Simulation summary

Calculations on the etch step H2O2(g) → H2O (near the surface, with no covalent bond to it) + O (on the site's own Ge and its neighbour Si), with the surface's Ge-Si (the named bond) parted (the first reaction of H2O2 near the Ge-Si dimer bond of (*Si)2(*SiH)GeH; Ge in place of the reacting Si atom) on Si(100)-(2×1) slab fully H-capped at the dimers, one H per dimer atom (surface area of 1.18 nm² per cell) with RPBE//r²SCAN+rVV10 (remark: not checked against measurements) yield a ΔE_ads before reaction (negative if bound) of 0.09 eV and an E(product) − E(separated reactants) of -3.89 eV.

Calculations on the etch step (*N)2(*NH)SiF + H2(g) → (*N)2SiHF···*NH2 (H2 adding across the Si-N back bond (to *NH)) on β-Si3N4(0001) with surface densities of 6.0 NH2/nm² and 6.0 NH/nm² (surface area of 1.50 nm² per cell) with ωB97M-V//r²SCAN+rVV10 with a CCSD(T) cluster correction (remark: not checked against measurements) yield a ΔE_ads before reaction (negative if bound) of -0.04 eV and an E(product) − E(separated reactants) of 1.86 eV.

Calculations on the etch step (*O)3Si(OH) + HCl(g) → (*O)2SiCl(OH) + *OH (HCl breaking the Si-O back bond) on amorphous SiO2 with 4.1 OH per nm² (at a site where one Si atom starts bonded to O at 1.59, O at 1.61, O at 1.64, O at 1.65 Å, 1.45 nm² cell) with HSE06-D3(BJ)//r²SCAN+rVV10 (remark: not checked against measurements; one patch of a glass that a learned potential made; one site of one small amorphous model; the surface is metastable, as it has a lower form) yield a ΔE_ads before reaction (negative if bound) of -0.49 eV, an E(product) − E(separated reactants) of 0.54 eV and a ΔE_rxn (separated reactants → product, most favourable site found) of -0.72 eV.

Calculations on the etch step (*Ge)2GeF2 + HF(g) → (*Ge)GeF3 + *GeH (HF breaking the Ge-Ge back bond; once the site has reacted with 1 F2) on F-Ge(100) surface (2×1, 1 F on each dimer atom) (simulation cell of 1.28 nm²) with HSE06-D3(BJ)//r²SCAN+rVV10 (remark: not checked against measurements) yield a ΔE_ads prior to reaction (< 0 when bound) of -0.44 eV and an E(product) − E(separated reactants) of 0.17 eV.

With RPBE//r²SCAN+rVV10, we obtain for the reaction Ge2H6(g) → GeH3* + GeH3* (dissociative adsorption) at two neighbouring rebonded atoms at a step's foot (bare Ge and bare Ge) on otherwise H-terminated Si(001)-(2×1) with rebonded SB steps (A = 4.73 nm² per surface cell) (remark: not checked against measurements) an adsorption energy of the reactant before it reacts (negative values mean binding) of 0.02 eV and an energy of the product relative to the separated reactants of -1.62 eV.

With HSE06-D3(BJ)//r²SCAN+rVV10, we obtain for the reaction C2H2(g) → C2H2* (addition to dangling bonds; one C atom bonds to the bare site) at a bare Si atom on otherwise H-covered 4H-SiC(0001) (H bonded to a neighbouring Si, A = 0.98 nm² per cell) (remark: not checked against measurements) an adsorption energy of the reactant before it reacts (negative values mean binding) of -0.21 eV and an energy of the product relative to the separated reactants of -1.44 eV.

With rev-vdW-DF2//r²SCAN+rVV10, we obtain for the reaction N-AlCl2* + NH3 → N-AlCl(NH2)* + HCl (co-reactant's ligand exchange; following N-H* + AlCl3 → N-AlCl2* + HCl; the grafted Al is bonded to one N and two NH2 of the surface) on AlN (10-10) surface, NH2:Al = 1:1 and H:N = 1:1 in the top layer, NH2 on Al and H on N (A = 0.93 nm² per surface cell) (remark: not checked against measurements) an adsorption energy of the reactant before it reacts (negative values mean binding) of -0.45 eV, a net reaction energy including product desorption, from separated reactants to separated products of 1.01 eV, a reaction energy from separated reactants to adsorbed products, before desorption of -0.11 eV and a desorption energy of the volatile product of 1.12 eV.